Simulation summary

Within MACE-MPA-0 (machine-learned potential), Sc8ZrN6 (R-3) (at 4.5 GPa) is found to have an atomic volume of 13.8 A^3/atom. InRuNi2C (P4/mmm) was studied in MACE-MPA-0 (machine-learned potential), where its formation energy equals 0.04 eV per atom. triclinic strontium selenide (Sr2Se3) (P-1, #2) was studied in HSE06, where its CBM effective mass equals 0.33 m_0. tetragonal barium thallium oxide (Ba3Tl2O6) (I4/mmm, #139) was studied in AM05, where its calculated VBM–CBM gap equals 0.00 eV. Within GGA-PBEsol, tetragonal potassium mercury titanium selenide (K2HgTiSe4) (I-42m, #121) is found to have a formation energy of -0.93 eV per atom. Within r²SCAN, triclinic intermetallic TaCoIrAl5 (P1, #1) is found to have a density of electronic states g(E) within roughly 0.4 eV on either side of the Fermi level of 0.436 states/eV per atom and an energy relative to the Pmm2 ordering of 28.95 meV per atom. tetragonal lead zinc telluride (PbZnTe2) (P4/mmm, #123) was studied in GGA-PBEsol, where its density of electronic states g(E) within roughly 0.2 eV on either side of the Fermi level equals 0.299 states/eV per atom and its ⟨vF⟩ equals 6.231 10⁵ m/s. Within r²SCAN, tetragonal manganese gallium germanide (Mn6GaGe) (P4/mmm, #123) (-2% biaxial strain in the (100) plane) is found to have a calculated VBM–CBM gap of 0.00 eV.